r2SCAN meta-GGA run on CoAlSi in F-43m finished: net magnetic moment μ = 0.00 Bohr magnetons per atom
r2SCAN meta-GGA run on FeNiSi4 in P4/mmm finished: net magnetic moment μ = 0.00 Bohr magnetons per atom
r2SCAN meta-GGA run on thiospinel Ti2CuS4 finished: net magnetic moment μ = 0.10 Bohr magnetons per atom
DFT (PBEsol) run on HgMgCa2 in Fm-3m, #225 finished: net magnetic moment μ = 0.00 Bohr magnetons per atom
r2SCAN meta-GGA run on CuRh3Ca4H12 in Im-3m, #229 finished: net magnetic moment μ = 0.00 Bohr magnetons per atom
r2SCAN meta-GGA run on CaBe3Zn in I4mm finished: net magnetic moment μ = 0.00 Bohr magnetons per atom
r2SCAN+D4 run on AlNbC4N8 in P2/c, #13 finished: net magnetic moment μ = 0.00 Bohr magnetons per atom
r2SCAN+rVV10 run on TaWO6H in P1, #1 finished: net magnetic moment μ = 0.00 Bohr magnetons per atom
r2SCAN meta-GGA run on CuRuLa2H2 in R3m, #160 finished: net magnetic moment μ = 0.00 Bohr magnetons per atom
r2SCAN meta-GGA run on KAcSn2O6 in R32 finished: net magnetic moment μ = 0.00 Bohr magnetons per atom
r2SCAN meta-GGA run on Nb2ScO2N3 in Cmcm, #63 finished: net magnetic moment μ = 0.00 Bohr magnetons per atom
r2SCAN+rVV10 run on PrSbTe in P4/nmm, #129 (remark: 4f moments left out) finished: net magnetic moment μ = 0.00 Bohr magnetons per atom
r2SCAN meta-GGA run on Ca2CdWO6 in P21/c finished: net magnetic moment μ = 0.00 Bohr magnetons per atom
r2SCAN meta-GGA run on Ca4P2Se in I-42d, #122 finished: net magnetic moment μ = 0.00 Bohr magnetons per atom
r2SCAN+rVV10 run on Cs2Ca2O3 in P21/c finished: net magnetic moment μ = 0.00 Bohr magnetons per atom
r2SCAN meta-GGA run on Zn12Li in I4/mmm, #139 finished: net magnetic moment μ = 0.00 Bohr magnetons per atom
r2SCAN+rVV10 run on Ag2SrBaRb4 in P3m1, #156 finished: net magnetic moment μ = 0.00 Bohr magnetons per atom
r2SCAN meta-GGA run on Pt2NiGe in I4/mcm finished: net magnetic moment μ = 0.00 Bohr magnetons per atom
r2SCAN meta-GGA run on Hg2Sb4O5Br4 in C2 finished: net magnetic moment μ = 0.00 Bohr magnetons per atom
r2SCAN+rVV10 run on InLi2B2 in R-3m, #166 finished: net magnetic moment μ = 0.00 Bohr magnetons per atom
DFT (PBEsol) run on CuMgGe in P4/nmm, #129 finished: net magnetic moment μ = 0.00 Bohr magnetons per atom
r2SCAN+rVV10 run on Tl2O in R-3m, #166 finished: net magnetic moment μ = 0.00 Bohr magnetons per atom
r2SCAN meta-GGA run on SeO2 in Cc, #9 finished: net magnetic moment μ = 0.00 Bohr magnetons per atom
rev-vdW-DF2 run on PbIBr in P-6m2, #187 finished: net magnetic moment μ = 0.00 Bohr magnetons per atom
r2SCAN+rVV10 run on NiMg2BaH8 in R-3m, #166 finished: net magnetic moment μ = 0.00 Bohr magnetons per atom
r2SCAN+rVV10 run on Zr2SnSb3 in Pmc21 finished: net magnetic moment μ = 0.00 Bohr magnetons per atom
r2SCAN+rVV10 run on In3SBr7 in P3m1, #156 finished: net magnetic moment μ = 0.00 Bohr magnetons per atom
r2SCAN+rVV10 run on HfSeIBr in Pnma, #62 finished: net magnetic moment μ = 0.00 Bohr magnetons per atom
DFT (PBE) run on Cd2SrBa in Fm-3m, #225 finished: net magnetic moment μ = 0.00 Bohr magnetons per atom
r2SCAN meta-GGA run on ThGeH in Cmcm finished: net magnetic moment μ = 0.00 Bohr magnetons per atom
r2SCAN+D4 run on LiSiON in Pca21, #29 finished: net magnetic moment μ = 0.00 Bohr magnetons per atom
r2SCAN+rVV10 run on Ac2O2Te in I4/mmm, #139 finished: net magnetic moment μ = 0.00 Bohr magnetons per atom